## Ba1 Cu1 Ga4 Pt2 (#166)
DFT-HSE06 results
density of states within about 0.2 eV of the Fermi level: 0.352 states/eV per atom

## B6 Nb2 Y1 (#191)
DFT-PBEsol results
density of states within about 0.2 eV of the Fermi level: 0.226 states/eV per atom
shear modulus (Hill average): 214.7 GPa
Young's modulus (Hill average): 502.9 GPa
elastic constant C11: 561.1 GPa
elastic constant C12: 69.73 GPa
elastic constant C13: 156.1 GPa

## B1 Mn1(100) (#63), 4.4 Å slab
SOGGA results
density of states within about 0.2 eV of the Fermi level: 0.803 states/eV per atom
spin polarisation near the Fermi level: -23.65 %
largest spin moment on one atom: 2.941 μB

## Pt2 Sn5, (10-11) thin film, ca. 8 Å thick, outermost tin exchanged for lead
DFT-HSE06 results
density of states within about 0.2 eV of the Fermi level: 0.327 states/eV per atom